Simulation summary

HSE06 ΔSCF predicts that an Al atom (bonded to 4 O at 1.76 to 1.85 Å; 4.8 Å into the amorphous Al2O3 from the interface at the Ga face (0001) of GaN) in a stack of Al2O3 layer on the (0001) surface of GaN (remark: atoms' shifts narrowly missed their lab check; one small model of the interface; the glass has partly ordered; the frozen core made Al's shifts 12% off in test molecules) has an Al 2p binding energy shift relative to the average inside the amorphous Al2O3 of 0.40 eV.